DFT results

MgCu₂SiTe₃S (space group Pc) was studied in PBEsol, where its electron band mass equals 0.15 m_0.
Within HISS, P substituting for S (site 2 of 2) in Y4GaAsS2 (space group P2/m) (1 in 8) is found to have a D(E) averaged from about 0.4 eV below to about 0.4 eV above E_F of 0.219 states/eV per atom.